| Compound | Symmetry | System | Theory | Remark | Result |
|---|---|---|---|---|---|
| HfZrO4 | Pc | F on O's site next to N on O's site, polar orthorhombic phase, Hf and Zr in alternate (001) planes, charge -1, spin 1/2, on the O site with 1 Hf and 2 Zr at a mean 2.11 Å and the O site with 2 Hf and 2 Zr at a mean 2.19 Å, about C1 symmetry | hybrid DFT (HSE06) | - | total net spin on fluorine atoms 0.02 electrons; total net spin on hafnium atoms 0.12 electrons; total net spin on nitrogen atoms 0.00 electrons; total net spin on oxygen atoms 0.28 electrons; total net spin on zirconium atoms 0.58 electrons |
| monoclinic ZrO2 | #14 | F_O–Si_Zr complex, net charge 0, electron spin 1/2, host O site with 4 bonds to Zr averaging 2.21 Å, symmetry close to C1 | r2SCAN on HSE06 geometries | this charge is never the stable one | total net spin on fluorine atoms 0.05 electrons; total net spin on oxygen atoms 0.29 electrons; total net spin on silicon atoms 0.61 electrons; total net spin on zirconium atoms 0.05 electrons |